First-principles data

rhombohedral LuBi₃O₆ (R3̄, rhombohedral), electrons in the conduction band by HSE06 + spin-orbit coupling → highest power factor over relaxation time (300 K) 9.2 ×10¹⁰ W/(m K² s), highest power factor over relaxation time (600 K) 15 ×10¹⁰ W/(m K² s), highest power factor over relaxation time (900 K) 18 ×10¹⁰ W/(m K² s)
Y2Ti2O5S2 (I4/mmm), holes by HSE06 + spin-orbit coupling → highest power factor over relaxation time (300 K) 5.3 ×10¹⁰ W/(m K² s), highest power factor over relaxation time (600 K) 17 ×10¹⁰ W/(m K² s), highest power factor over relaxation time (900 K) 37 ×10¹⁰ W/(m K² s)
monoclinic Ag₂CdGeTeSe₃ (Cm, monoclinic), electrons in the conduction band by r2SCAN + spin-orbit coupling (remark: The undoped crystal's own electrons and holes change the coefficient by 10 μV/K or more up to 10¹⁸ per cm³ at 600 K and up to 10¹⁹ at 900 K, and the second set's often at heavier doping and lower temperature too. Those values hang on the gap, and on giving electrons and holes the same relaxation time. r2SCAN usually makes a gap too narrow. HSE06 gives these bands a gap of 0.65 eV) → highest power factor over relaxation time (300 K) 0.89 ×10¹⁰ W/(m K² s), highest power factor over relaxation time (600 K) 4.8 ×10¹⁰ W/(m K² s), highest power factor over relaxation time (900 K) 12 ×10¹⁰ W/(m K² s)
monoclinic CsAg₃S₂ (C2/m, monoclinic), valence-band holes by HSE06 + spin-orbit coupling → highest power factor over relaxation time (300 K) 12 ×10¹⁰ W/(m K² s), highest power factor over relaxation time (600 K) 23 ×10¹⁰ W/(m K² s), highest power factor over relaxation time (900 K) 34 ×10¹⁰ W/(m K² s)